Computed values

Compound, System, Functional, Remark, Result
gas-phase oxygen transfer TaHCp2 + N2O → TaH(O)Cp2 + N2, -, ωB97M-V//ωB97X-D3(BJ), this method missed its lab check on transition metals' reaction enthalpies; strong spin-orbit coupling is left out, reaction enthalpy ΔHr (298 K) -473.6 kJ mol⁻¹; reaction Gibbs energy ΔrG at 100 °C and 1 bar -472.4 kJ mol⁻¹; reaction Gibbs energy ΔrG at 200 °C and 1 bar -472.1 kJ mol⁻¹; reaction Gibbs energy ΔrG at 300 °C and 1 bar -471.9 kJ mol⁻¹; reaction Gibbs energy ΔrG at 400 °C and 1 bar -471.6 kJ mol⁻¹
gas-phase ligand exchange Rh(MeCp)(chd) + AlCl3 → Rh(chd)Cl + Al(MeCp)Cl2, "chd: 1,3-cyclohexadiene", PW6B95-D3(BJ)//ωB97X-D3(BJ), not checked against measurements, reaction enthalpy ΔHr (298 K) 125.1 kJ mol⁻¹
gas-phase abstraction Pt(MeCp)(CH3)3 + CF3 → Pt(MeCp)(CH2)(CH3)2 + CHF3, -, ωB97M-V//ωB97X-D3(BJ), this method missed its lab check on transition metals' reaction enthalpies, reaction enthalpy ΔHr (298 K) -27.8 kJ mol⁻¹; reaction Gibbs energy ΔrG at 100 °C and 1 bar -28.0 kJ mol⁻¹; reaction Gibbs energy ΔrG at 200 °C and 1 bar -28.4 kJ mol⁻¹; reaction Gibbs energy ΔrG at 300 °C and 1 bar -28.9 kJ mol⁻¹; reaction Gibbs energy ΔrG at 400 °C and 1 bar -29.5 kJ mol⁻¹
the gas-phase insertion PtCl2(CO)2 + SiHCl → Pt(SiHCl2)Cl(CO)2, -, PBE0-D3(BJ)//ωB97X-D3(BJ), the same calculation in ωB97M-V missed its lab check on transition metals' reaction enthalpies, reaction enthalpy ΔHr (298 K) -319.7 kJ mol⁻¹
bimolecular gas-phase exchange WH₃Cl₂ + SiH₄ → WH₄Cl + SiH₃Cl, -, PBE0-D3(BJ)//ωB97X-D3(BJ), not checked against measurements; strong spin-orbit coupling is left out, reaction enthalpy ΔHr (298 K) 66.8 kJ mol⁻¹
the gas-phase protolysis Pt(CH3)3Cp + N2H4 → Pt(NH2NH)(CH3)3 + CpH, -, PBE0-D3(BJ)//ωB97X-D3(BJ), the same calculation in ωB97M-V missed its lab check on transition metals' reaction enthalpies, reaction enthalpy ΔHr (298 K) 133.7 kJ mol⁻¹
insertion reaction BCl₃ + GeH₂ → BCl₂GeH₂Cl in the gas phase, -, CCSD(T)//ωB97X-D3(BJ), -, reaction enthalpy ΔHr (298 K) -150.7 kJ mol⁻¹
bimolecular gas-phase exchange MoF₅ + SiCl₄ → MoClF₄ + SiCl₃F, -, CCSD(T)//ωB97X-D3(BJ), not checked against measurements, reaction enthalpy ΔHr (298 K) -63.0 kJ mol⁻¹